Compound, Case, Functional, Remark, a_iso for molybdenum-95 [MHz], Anisotropic ⁹⁵Mo hyperfine constant b (A∥ = a + 2b) [MHz]
rutile GeO2, "substitutional Mo impurity at the Ge site, charge +1, spin 1/2, about D2h symmetry, nucleus: Mo with 6 O at 1.92 to 1.94 Å, part of the defect and with the most spin", r²SCAN on HSE06 geometries, "transition-metal guests' couplings missed their lab check; the orbital term is left out, and may be large", 51.1, 30.9